Simulation summary

At the DFT-PBEsol level, ordered NiGe0.5Si0.5 [Pmn21, no. 31] (uniaxial strain ∥ [010]: +1%) shows a calculated E_gap of 0.00 eV.